Relaxed structures from a DFT study of Ruddlesden-Popper Sr5Ti4O13 with 2 La for Sr and 2 Al for Ti in 2 formula units; lowest arrangement found, stress-free

They can include metastable forms, forms that only their symmetry keeps from distorting, and reference structures, such as a clean host or a free molecule. Many lattices were held, and may come from another functional. Learned potentials proposed many of the starting structures, and made any amorphous part.

A crystal, started in the Ruddlesden–Popper n = 4 structure (2 Al, 2 La, 26 O, 8 Sr and 6 Ti atoms), loosely relaxed in PBEsol with the lattice free:
44
Lattice="3.8542 3.8537 -0.0004 3.8535 -3.853 -0.003 -1.9192 -1.933 -17.846" pbc="T T T"
O 3.861 -2.141 -15.957
Ti 1.926 -1.936 -15.966
O 2.138 -0.004 -15.971
O 1.72 -3.863 -15.892
Ti 5.782 -1.933 -15.877
O 0.002 -1.724 -15.904
Sr 3.851 -3.856 -13.973
O 1.956 -1.903 -13.973
Sr 3.849 -0.005 -13.978
O 1.91 1.885 -13.97
O 1.985 -3.864 -12.034
O 0 -1.993 -12.031
Ti 1.927 -1.931 -11.988
O 3.861 -1.876 -11.991
O 1.874 -0.004 -11.982
Ti 5.782 -1.932 -11.945
Sr 3.852 -3.859 -10.174
Sr 3.86 -0.003 -10.22
O 1.911 -1.956 -10.03
O 1.953 1.939 -10.016
O 3.83 -0.049 -7.75
O 3.88 -3.812 -7.732
Sr 1.946 -1.931 -7.558
Sr 1.924 1.912 -7.546
O 5.8 -0.085 -5.751
Al 0.004 -0.009 -5.837
Ti 3.864 0.001 -5.83
O 3.934 1.936 -5.779
O 3.781 -1.95 -5.659
O 1.913 0.069 -5.683
La 1.926 -1.94 -3.857
O -0.044 -0.083 -3.906
La 1.949 1.921 -3.854
O 3.897 0.082 -3.844
O 4.03 -1.909 -2.1
O 1.948 -0.178 -2.069
O 5.764 0.178 -1.996
O 3.674 1.907 -1.964
Ti -0.002 -0.01 -1.935
Al 3.856 -0.002 -1.942
O 3.824 -0.053 -0.055
O 3.886 -3.801 -0.045
Sr 5.776 -1.929 -0.024
Sr 5.779 1.923 -0.025

A crystal, started in the Ruddlesden–Popper n = 4 structure (2 Al, 2 La, 26 O, 8 Sr and 6 Ti atoms), loosely relaxed in PBEsol with the lattice free:
44
Lattice="3.8505 3.8504 -0.0003 3.8487 -3.8486 0.001 -1.9267 -1.9222 -17.8718" pbc="T T T"
O 1.635 -3.848 -15.963
O 3.856 -2.264 -15.977
O 0.006 -1.583 -16.008
Ti 1.935 -1.918 -15.948
O 2.23 0.002 -15.946
Ti 1.934 1.932 -15.917
O 1.919 -1.929 -14.005
Sr 0.01 0 -13.959
Sr 3.86 0.003 -13.956
O 1.943 1.934 -14
O 2.003 -3.848 -12.019
O 0.007 -1.998 -12.023
Ti 1.933 -1.923 -11.962
O 3.858 -1.848 -12.04
O 1.862 0.003 -12.031
Ti 1.934 1.926 -11.952
Sr 0.009 0.002 -10.159
Sr 3.858 0 -10.196
O 1.939 -1.917 -10.041
O 1.925 1.922 -10.043
O 0 -0.005 -7.755
O 3.867 0.009 -7.76
Sr 1.931 -1.925 -7.516
Sr 1.935 1.929 -7.538
Al 0.008 0.002 -5.853
Ti 3.855 0.001 -5.81
O 3.856 -1.942 -5.747
O 5.803 -0.048 -5.724
O 1.912 0.051 -5.747
O 3.858 1.947 -5.732
Sr 1.931 -1.923 -3.892
O 0.025 0.013 -3.884
La 1.932 1.926 -3.92
O 3.843 -0.007 -3.823
Ti 0.009 0.003 -2.006
Al 3.858 0.003 -1.955
O 4.062 -1.901 -1.917
O 1.946 -0.106 -1.911
O 5.77 0.112 -1.945
O 3.654 1.906 -1.94
Sr 1.933 -1.922 -0.078
La 1.939 1.935 -0.096
O 3.876 0.009 -0.029
O 3.837 3.834 -0.002

A crystal, started in the Ruddlesden–Popper n = 4 structure (AlLaSr4Ti3O13), loosely relaxed in PBEsol with the lattice free:
{"group": "P2_1/m", "cell": {"a": 5.47, "b": 5.457, "c": 17.979, "beta": 98.72}, "sites": [["Al", "2e", 0.1965, 0.25, 0.3916], ["La", "2e", 0.2515, 0.75, 0.5], ["O", "2e", 0.049, 0.25, 0.0647], ["O", "2e", 0.1176, 0.25, 0.2858], ["O", "2e", 0.2873, 0.25, 0.4983], ["O", "2e", 0.33, 0.25, 0.7148], ["O", "2e", 0.4841, 0.25, 0.9366], ["O", "4f", 0.0446, 0.5024, 0.596], ["O", "4f", 0.1649, 0.0006, 0.8288], ["O", "4f", 0.3411, 0.5008, 0.1799], ["O", "4f", 0.4432, 0.0024, 0.3893], ["Sr", "2e", 0.0399, 0.75, 0.0741], ["Sr", "2e", 0.1433, 0.75, 0.2858], ["Sr", "2e", 0.3584, 0.75, 0.7142], ["Sr", "2e", 0.4666, 0.75, 0.9248], ["Ti", "2e", 0.0861, 0.25, 0.1761], ["Ti", "2e", 0.3079, 0.25, 0.6087], ["Ti", "2e", 0.4137, 0.25, 0.8284]]}

A crystal, started in the Ruddlesden–Popper n = 4 structure (AlLaSr4Ti3O13), loosely relaxed in PBEsol with the lattice free:
{"group": "C2", "cell": {"a": 35.629, "b": 5.463, "c": 5.453, "beta": 90.1}, "sites": [["Al", "4c", 0.0534, 0.9999, 0.499], ["La", "2a", 0, 0.9988, 0], ["La", "2b", 0, 0.5045, 0.5], ["O", "2a", 0, 0.5316, 0], ["O", "2b", 0, 0.9671, 0.5], ["O", "4c", 0.0489, 0.2652, 0.2691], ["O", "4c", 0.049, 0.2298, 0.7652], ["O", "4c", 0.0547, 0.7706, 0.2329], ["O", "4c", 0.0548, 0.7331, 0.7284], ["O", "4c", 0.1071, 0.0208, 0.5001], ["O", "4c", 0.1078, 0.4784, 0.0007], ["O", "4c", 0.1605, 0.753, 0.7536], ["O", "4c", 0.1606, 0.747, 0.2513], ["O", "4c", 0.1641, 0.2549, 0.7469], ["O", "4c", 0.1641, 0.2485, 0.2457], ["O", "4c", 0.2176, 0.9875, 0.5007], ["O", "4c", 0.2185, 0.5139, 0.0002], ["Sr", "4c", 0.1072, 0.0004, 0.9962], ["Sr", "4c", 0.1074, 0.5012, 0.4966], ["Sr", "4c", 0.2124, 0.9982, 0.9988], ["Sr", "4c", 0.2131, 0.5039, 0.499], ["Ti", "4c", 0.0553, 0.5028, 0.999], ["Ti", "4c", 0.1618, 0.002, 0.4982], ["Ti", "4c", 0.1646, 0.5002, 0.9983]]}

A crystal, started in the Ruddlesden–Popper n = 4 structure (2 Al, 2 La, 26 O, 8 Sr and 6 Ti atoms), loosely relaxed in PBEsol with the lattice free:
44
Lattice="3.856 3.8568 0.0011 3.8512 -3.852 -0.0046 -1.9198 -1.9414 -17.8515" pbc="T T T"
O 1.898 -2.06 -17.761
O -1.804 -1.936 -17.785
Sr 0.046 -0.076 -17.793
Sr 3.895 -0.073 -17.796
O 3.88 -2.144 -15.887
O 2.123 -0.087 -15.866
Ti 1.962 1.851 -15.911
Al 1.97 -1.995 -15.847
O 1.829 -3.905 -15.71
O 0.063 -1.855 -15.692
La 3.871 -0.074 -13.962
La 0.037 -0.049 -13.963
O 2.092 -1.906 -13.936
O 1.863 1.764 -13.944
O 2.023 -3.908 -12.167
O 0.056 -2.043 -12.181
Al 1.969 -1.99 -12.007
O 3.885 -1.936 -12.01
O 1.92 -0.078 -12.026
Ti 1.958 1.854 -11.951
Sr 0.029 -0.076 -10.269
Sr 3.906 -0.044 -10.255
O 1.907 -2.049 -10.097
O 2.037 1.911 -10.048
O 3.858 -0.096 -7.784
O 0.079 -0.027 -7.799
Sr 1.974 -1.992 -7.651
Sr 1.969 1.852 -7.586
Ti 0.044 -0.071 -5.877
O 3.85 -1.995 -5.771
Ti 3.899 -0.069 -5.822
O 5.827 -0.109 -5.848
O 1.965 -0.014 -5.761
O 3.946 1.869 -5.844
Sr 1.971 -2.004 -3.846
O -0.013 -0.107 -3.844
O 3.943 -0.015 -3.844
Sr 1.978 1.852 -3.834
Ti 0.041 -0.068 -1.951
O 4.094 -1.992 -1.937
O 1.965 -0.265 -1.946
Ti 3.891 -0.07 -1.837
O 5.824 0.134 -1.824
O 3.7 1.869 -1.83

A crystal, started in the Ruddlesden–Popper n = 4 structure (AlLaSr4Ti3O13), relaxed in PBEsol with the lattice free:
{"group": "P-1", "cell": {"a": 5.456, "b": 5.461, "c": 18.012, "alpha": 98.7, "beta": 90.09, "gamma": 90.01}, "sites": [["Al", "2i", 0.2491, 0.3038, 0.1085], ["La", "2i", 0.2492, 0.7523, 0], ["O", "2i", 0.0029, 0.1557, 0.3218], ["O", "2i", 0.0054, 0.3403, 0.6728], ["O", "2i", 0.0207, 0.9216, 0.8918], ["O", "2i", 0.0235, 0.5682, 0.0994], ["O", "2i", 0.2482, 0.2267, 0.0017], ["O", "2i", 0.2492, 0.0218, 0.5633], ["O", "2i", 0.2501, 0.4571, 0.4354], ["O", "2i", 0.2505, 0.1596, 0.7851], ["O", "2i", 0.2512, 0.3727, 0.2144], ["O", "2i", 0.4745, 0.0331, 0.1077], ["O", "2i", 0.4814, 0.4752, 0.9011], ["O", "2i", 0.4955, 0.8359, 0.6779], ["O", "2i", 0.4959, 0.6685, 0.3274], ["Sr", "2i", 0.2469, 0.8576, 0.2145], ["Sr", "2i", 0.2489, 0.9651, 0.4248], ["Sr", "2i", 0.2509, 0.5388, 0.574], ["Sr", "2i", 0.2533, 0.6424, 0.7853], ["Ti", "2i", 0.2485, 0.4131, 0.324], ["Ti", "2i", 0.2511, 0.1938, 0.8914], ["Ti", "2i", 0.2516, 0.086, 0.6715]]}

A crystal, started in the Ruddlesden–Popper n = 4 structure (AlLaSr4Ti3O13), relaxed in r2SCAN+rVV10 with the lattice free:
{"group": "P-1", "cell": {"a": 5.464, "b": 5.464, "c": 18.056, "alpha": 90.01, "beta": 98.7, "gamma": 90.0}, "sites": [["Al", "2i", 0.1957, 0.25, 0.3914], ["La", "2i", 0.2502, 0.75, 0.5], ["O", "2i", 0.0315, 0.0144, 0.6033], ["O", "2i", 0.0333, 0.25, 0.0649], ["O", "2i", 0.066, 0.5201, 0.6032], ["O", "2i", 0.1417, 0.25, 0.286], ["O", "2i", 0.1597, 0.4961, 0.8244], ["O", "2i", 0.1661, 0.9975, 0.8244], ["O", "2i", 0.2512, 0.25, 0.4982], ["O", "2i", 0.3356, 0.9962, 0.176], ["O", "2i", 0.342, 0.4976, 0.176], ["O", "2i", 0.3559, 0.25, 0.7147], ["O", "2i", 0.4279, 0.5145, 0.396], ["O", "2i", 0.4625, 0.0202, 0.396], ["O", "2i", 0.4689, 0.25, 0.9363], ["Sr", "2i", 0.0371, 0.7501, 0.074], ["Sr", "2i", 0.1429, 0.7502, 0.2858], ["Sr", "2i", 0.3571, 0.7498, 0.7141], ["Sr", "2i", 0.4626, 0.7499, 0.9249], ["Ti", "2i", 0.0881, 0.2501, 0.1765], ["Ti", "2i", 0.3045, 0.2499, 0.6086], ["Ti", "2i", 0.414, 0.2499, 0.8281]]}

A crystal, started in the Ruddlesden–Popper n = 4 structure (AlLaSr4Ti3O13), relaxed in LDA with the lattice free:
{"group": "P-1", "cell": {"a": 5.407, "b": 5.412, "c": 17.847, "alpha": 98.71, "beta": 90.1, "gamma": 90.01}, "sites": [["Al", "2i", 0.2492, 0.3041, 0.1087], ["La", "2i", 0.2493, 0.7521, 0], ["O", "2i", 0.0029, 0.1556, 0.3216], ["O", "2i", 0.0056, 0.3403, 0.6726], ["O", "2i", 0.0184, 0.9234, 0.8915], ["O", "2i", 0.0215, 0.5661, 0.0996], ["O", "2i", 0.2482, 0.2272, 0.0017], ["O", "2i", 0.2492, 0.0209, 0.5629], ["O", "2i", 0.25, 0.4567, 0.4356], ["O", "2i", 0.2507, 0.1601, 0.7847], ["O", "2i", 0.2511, 0.3735, 0.2145], ["O", "2i", 0.4765, 0.0357, 0.1079], ["O", "2i", 0.4837, 0.4731, 0.9009], ["O", "2i", 0.4957, 0.8358, 0.6781], ["O", "2i", 0.4957, 0.6687, 0.3276], ["Sr", "2i", 0.2472, 0.8578, 0.2147], ["Sr", "2i", 0.2489, 0.9651, 0.4249], ["Sr", "2i", 0.2509, 0.5388, 0.5739], ["Sr", "2i", 0.253, 0.6425, 0.7851], ["Ti", "2i", 0.2486, 0.4131, 0.3241], ["Ti", "2i", 0.251, 0.194, 0.8911], ["Ti", "2i", 0.2514, 0.086, 0.6714]]}
